Ni₄B₃ in C2/c, monoclinic | PBEsol | enthalpy of formation: -0.34 eV/atom [experiment: Ni4B3 (orthorhombic, Pnma): formation enthalpy = -179.1 kJ/mol (298 K)]
Hf2TeSeS2, sheet, +1% biaxial strain in its plane | r2SCAN | electron effective mass m*: 0.44 m_e
hafnium germanate in Cmmm, orthorhombic, under biaxial strain of +2% in the (001) plane, other dimensions fixed | LAK | harmonic average of the effective mass of holes over crystal directions: 1.806 m_e | energy relative to the unstrained structure: 10.67 meV/atom | avg. in-plane stress (+ = tension): 8.851 GPa
TaSi7C8 in P3m1 | PET-OMat-S (machine-learned potential) | bulk elastic modulus: 204 GPa